orthorhombic SnAg2Te3 (space group Cmc21); r²SCAN (remark: without LO-TO splitting); ω_max(Γ): 193 cm^-1